First-principles data

We ran r2SCAN on CdAs₂P₂ (No. 14) and found that its volumetric mass density is 4.73 g cm⁻³, its energy relative to competing phases is 38 meV/atom and its E_coh is 2.80 eV/atom.